ωB97M-V//ωB97X-D3(BJ) predicts that the gas-phase dissociative ionization e⁻ + SiCpCl2 → SiCl2 + Cp⁺ + 2 e⁻ (remark: not checked against measurements) has a reaction threshold energy from thermochemistry at 0 K of 9.42 eV.